initially bare Ge(100), with buckled dimers (p(2×2)), then modified (added HCl: 3.1 per nm²), recoil ejection of H from the surface, kick along the outward normal to the H atom, which has 1 H-Ge bond to the surface and lies 0.52 Å below the highest atom, 1.28 nm² cell at 0 K, one trajectory after a recoil of 3.32 eV
functional: r2SCAN molecular dynamics
kinetic energy of H along the surface normal at t = 2.27 fs: 2.26 eV
kinetic energy of H along the surface normal at t = 5.33 fs: 0.97 eV
kinetic energy of H along the surface normal at t = 9.97 fs: 0.41 eV
kinetic energy of H along the surface normal at t = 16.59 fs: 0.20 eV